{"compound": "KLiTlI3", "space_group": "P21/m", "method": "r2SCAN+rVV10", "EFG Vzz (K) [×10²¹ V/m²]": 0.91, "EFG asymmetry (K)": 0.33, "abs(CQ) for K [MHz]": 1.33, "highest nuclear quadrupole resonance frequency of potassium [MHz]": 0.675, "EFG Vzz (Li) [×10²¹ V/m²]": -0.038, "EFG asymmetry (Li)": 0.70}